AlTa3C2 (P63/mmc) | r²SCAN | enthalpy of formation -0.65 eV per atom